Simulation summary

Li$_{4}$SSe [R$\bar{3}$m, No. 166] / PBEsol / bulk modulus K 38 GPa
Mg3ZnY2Si4 [Fmmm] / PBEsol / bulk modulus K 78 GPa
B2 YAl / r²SCAN / bulk modulus K 66 GPa
Co$_{6}$SiGe$_{2}$ [P$\bar{6}$2m, No. 189] / MACE-MPA-0 (machine-learned potential) / bulk modulus K 205 GPa
KTlS [P21/m] / PBEsol / bulk modulus K 19 GPa
LiHfRhPb [F$\bar{4}$3m, No. 216] / PBEsol / bulk modulus K 130 GPa
Sc$_{2}$AuGa$_{3}$ [P3m1, No. 156] / PBEsol / bulk modulus K 98 GPa
Sr$_{2}$GeSiN$_{4}$ [I$\bar{4}$, No. 82] / PET-OMAD-S+D3(BJ) (machine-learned potential) / bulk modulus K 129 GPa